First-principles data

According to DFT (PBEsol), Mo substituting for Ti in TiNi4Cu in F-43m (1 in 4) has a substitution energy of 1.72 eV.
At the r2SCAN+D4 level, the (1 1 0) surface of intermetallic MgAu2Bi in P4/mmm (4.8 Å thick film) shows an electronic density of states near the Fermi level (within about 0.2 eV) of 0.459 states/eV per atom.
At the MACE-MPA-0 (machine-learned potential) level, intermetallic Nb2PtAl3 in R-3m shows a single-crystal elastic constant C44 of 84.28 GPa, a ν_VRH of 0.263, a longitudinal wave velocity of the polycrystalline aggregate of 5.734 km/s, a vt (polycrystal) of 3.253 km/s and a θD from elastic constants of 429.9 K.
At the MACE-MPA-0 (machine-learned potential) level, the (0 0 1) surface of intermetallic Fe4Pt3Pd2 in C2/m (15.3 Å thick film) shows an E_surf of 2.00 J m⁻².